First-principles data

At the HSE06 level, Li2GdScNb20O32 [P1] shows a calculated direct band gap of 1.19 eV.

At the r²SCAN level, orthorhombic TiNb2Si6 [C222] shows a total magnetic moment per atom of 0.00 μB per atom.

According to HSE06, orthorhombic Zr2GeSeS4 [Pnma] has a calculated Eg of 0.90 eV.

At the r2SCAN+rVV10 level, tetragonal Na2Zn5S6 [P-4m2] shows a formation energy from the elements of -1.03 eV atom⁻¹.

At the r²SCAN level, the (211) surface of orthorhombic Ti4CuGa7Al4 [Immm] shows a γ_surf of 1.32 J/m2.

According to r²SCAN, trigonal MgWN2 [P3_1] has an average volume per atom of 10.0 Å³ per atom.

According to r2SCAN+rVV10, rhombohedral Sr3Ca4Cd4Sb4Te5 [R-3m] has an average volume per atom of 31.7 Å³ per atom.

At the r2SCAN+rVV10 level, monoclinic Au2SiS3 [Cc] shows a calculated Eg of 1.85 eV.